Calculated properties

| Formula | Symmetry | Functional | Remark | Energy relative to the composition-weighted average of Ge3Si5 and Ge3Sn5 in their I-42m forms [meV atom⁻¹] |
|---|---|---|---|---|
| Ge3Sn4Si | I-42m | GFN1-xTB (tight binding) | - | 41.11 |
| Ge3Sn3Si2 | Cm | OFR2 | doubtful: it includes the strain energy of another functional's geometry | 35.62 |